Calculated properties

formula & symmetry & case & method & result \\
\hline
HfMnSi2 & Pbam & no spin & r2SCAN meta-GGA & density 8.60 g/cm³; cohesive energy 5.28 eV/atom; states at Fermi level 0.742 per eV per atom \\
MgOsO4 & Cmmm & - & r2SCAN+rVV10 & density 7.20 g/cm³; energy above competing phases -4 meV/atom; cohesive energy 5.37 eV/atom \\
YAl3O6 & C2/c & - & r2SCAN meta-GGA & net magnetic moment 0.0 μB/atom \\
chalcopyrite CuBSe2 & I-42d & - & derived from a search for surface states (r2SCAN) & share of the crystal's semilocal gap that the face keeps 66 % \\